First-principles data

Formula; System; Theory; Remark; Result
alpha-cristobalite SiO2 (101) surface carrying 4.9 × 10¹⁴ single silanols/cm²; band of the symmetric C-H stretch of CH3 bonded to Si (3 modes per cell) at the reacting site before the step O-SiMe3* + AlCl3 → O-AlCl2* + SiMe3Cl (earlier: SiMe3(NMe2) binds at O-H and loses NMe2 as HNMe2), cell covering 1.6 square nanometres; GGA-PBEsol; "not checked against measurements; rough, from few k-points"; in-plane IR intensity per cell (x + y) 7.0 km/mol
Si(100)-(2×1):H with one H bonded to each Si of every dimer; band of the Si-H stretch of SiH bonded to three Si (5 modes per cell) at the reacting site before the step Si-H* + Ir(acac)3 → Si-Ir(acac)2* + Hacac, cell covering 1.2 square nanometres; rev-vdW-DF2; not checked against measurements; integrated IR absorption intensity per cell, polarised along the surface normal 86 km/mol